First-principles data

formula  space group  case  functional  remark  displacement of Ir from the lattice site [Å]
zinc-blende GaAs  F-43m  Ir at the Ga position (Ir_Ga), charge state q = 0  r²SCAN  rough, as its electronic state depends on the k-points; rough, as its distortion may be an artifact of one k-point  0.20